Simulation summary

crystal	space group	theory	calculated E_g [eV]	measured
B2 KBr	-	optB88-vdW	4.19	KBr (Fm-3m): band gap = 7.3 eV (300 K)
CaC2-III	#12	HSE06@PBE	3.50	-
ordered AlAs0.5Sb0.5	#160	revPBE	0.58	-
La2TiBiO6	#146	GGA-PBE	0.67	-